DFT results

At the scalar-relativistic PBE0 level, an isolated pair of neutral Ni and Ge atoms (lowest electronic state found, relative to the separate atoms) (remark: not checked against measurements) shows a V(r = 0.25 Å) of 9268.5 eV, a V(r = 0.3 Å) of 6055.5 eV, a V(r = 0.35 Å) of 4097.5 eV, a V(r = 0.4 Å) of 2757.9 eV, a V(r = 0.45 Å) of 1917.7 eV and a V(r = 0.5 Å) of 1379.9 eV.